Simulation summary

At the DFT (r2SCAN) level, an O atom (bonded to 3 In and 1 Zn; 3.48 Å from the defect) at interstitial H (charge -1; as a hydroxyl; nearest metals Zn at 2.6 Å, In at 2.7 Å, Ga at 2.8 Å, In at 2.9 Å and In at 2.9 Å) in amorphous multicomponent oxide with In, Ga and Zn cations in a mole ratio of 5:1:6 (remark: not checked against measurements; a learned potential made the glass; it may ionize in a larger cell; metals trap two of the electrons, and in HSE06 such forms are almost never as stable as charge +1; without the cell's charged background, about 0.2 eV higher per unit of positive charge; with the core hole its sign may differ) shows an initial-state O 1s binding-energy shift (relative to its element's mean in the defect-free film) of 0.50 eV and an initial-state O 1s binding-energy shift (relative to the same atom without the defect) of 0.54 eV.
According to RPBE ΔSCF on r²SCAN+rVV10 geometries, a Ni atom (in C10H9Ni; bonded to 4 C, and to 4 Mo of the surface) of reacted NiCp2 (split into C10H9Ni (on Mo) and H (on Mo)) on adsorbate-free Mo (110) facet (θ = 0.89 nm⁻²) (remark: not checked against measurements; other products may be lower; less sure for a transition metal in a compound) has a core-level Ni 2p3/2 binding-energy shift (relative to Ni bonded to 4 C in gaseous Ni(CO)4, after adding the adsorbate-free surface's work function) of -3.99 eV.
According to HISS, a Si₂O≡Si• centre near the interface of SiO2 on Si0.75Ge0.25(001) pseudomorphically strained to Si (0.7 Å into the Si0.75Ge0.25 from interface 2, total charge 0, reaction: Si• + H2 → Si-H + H) (remark: one path at one site in one model; the same calculation in HSE06 missed its lab check) has a reaction energy from separated reactants to separated products of 1.13 eV.
At the RPBE level, intergranular diffusion of Se along the Σ5 (210)[001] symmetrical tilt boundary in fcc Ag (remark: the same calculation in r2SCAN missed its lab check) shows a migration barrier of the pair of substitutional Se and a vacancy on Ag sites (along [001]) of 0.53 eV.
At the hybrid DFT (HSE06) level, the (Ga_Hf–W_Hf) defect complex in ordered Hf0.5Zr0.5O2 in Pc, No. 7 (polar orthorhombic phase, Hf and Zr in alternate (001) planes, charge 0, spin 1/2, about C1 symmetry, nucleus: W with 7 O at 1.89 to 2.28 Å, part of the defect and with the most spin) (remark: transition-metal guests' couplings missed their lab check; much of the isotropic part may be the PAW potential's error; the PAW potential made test molecules' isotropic parts too large; the orbital term is left out, and may be large; the isotropic part lacks core polarization; in a test radical the isotropic part was over 25% off the all-electron value) shows an isotropic ¹⁸³W hyperfine coupling a of -179 MHz.
According to r²SCAN+rVV10, PH3(ads) on a-Ta2O5, OH site density 4.7 /nm² (molecularly adsorbed at 0.79 per nm²) (remark: not checked against measurements; one small patch, and a learned potential made the glass; the surface is metastable, as it has a lower form) has an adsorption energy (negative if bound) of -0.57 eV.
At the HISS level, a Fe_Ti center in rutile (titania) (overall spin moment 5 μB when the defect charge is -1, 4 μB when it is -2) (remark: depends on the cell's size; such values missed their lab check) shows a vertical emission energy if radiative (electron capture at charge -1) of 0.28 eV and a vertical photoionization energy (electron release from charge -2) of 2.21 eV.
At the r²SCAN+rVV10 on rev-vdW-DF2 geometries level, an ordered monolayer of the thiol C11H22S (R-SH → RS* + ½ H2, R = undec-10-enyl) on bare NiAl(110) surface (remark: not checked against measurements; a small difference, which magnifies errors) shows a reaction energy per added molecule (on going from 3.46 to 4.33 per nm², negative if favourable) of -1.8 eV.
At the DFT-PBEsol level, the band of the Si-H stretch of SiH bonded to three Si (2 modes per cell) beside the reacting site before the step Ga(CH3)3(g) → Ga(CH3)2* + CH3* (at two bonded surface atoms (bare Si and bare Si)) on (110)-oriented silicon with hydrogen surface termination outside the reaction site (simulation cell of 1.3 nm²) (remark: not checked against measurements) shows an infrared intensity (per cell, field normal to the surface) of 12 km/mol.
According to rev-vdW-DF2, the reaction Si3H8* → SiH3SiH2SiH2* + H* on Si-terminated MnP-type RhSi(011) (axes b < a < c) precovered with 10.1 F per nm² (A = 1.58 nm²) (remark: this method missed its lab check on clean surfaces' barriers; the surface itself rearranges; the layer rearranges into a lower form than its reference; the layer has a lower arrangement that the search missed; counts from the reactant's rearranged layer; may include a further rebuilding of the surface; a lower path, on which other bonds change too, may exist; the barrier may be too low, as DFT didn't follow the whole path; DFT didn't follow the whole path) has an activation barrier from the adsorbed reactant of 0.21 eV.
At the r²SCAN+rVV10 level, the etch step (*N)2SiF2 + HCl(g) + NH3(g) → (*N)SiClF2 + *NH + NH3(g) (HCl breaking the Si-N back bond, with NH3 as the proton's relay; once the site has reacted with 1 HF; the site also has a dative bond to *NH2) on β-Si3N4(0001) slab capped with 6.0 NH2/nm² and 6.0 NH/nm² (in-plane cell area of 1.50 nm²) (remark: not checked against measurements; other bonds change too) shows a reaction energy (from the separated reactants to the separated products) of -0.59 eV, a reaction energy (from the separated reactants to the separated products, at the best site found) of -1.04 eV and a reaction energy (from the separated reactants to the adsorbed products, before desorption) of -0.59 eV.
According to ωB97M-V/C-PCM//B3LYP-D4, aqueous hydrolysis of the B-N bond in the boron nitride cluster model B(NH2)(OH)-NHB(NH2)2 (neat H₂O, associative path, 3 added explicit H₂O) (remark: this method missed its lab check; the change with temperature is unreliable) has a log10 of the Eyring rate per bond in s⁻¹ (80 °C, in pure water) of -2.1 and a log10 of the Eyring rate per bond in s⁻¹ (160 °C, in pure water) of -1.2.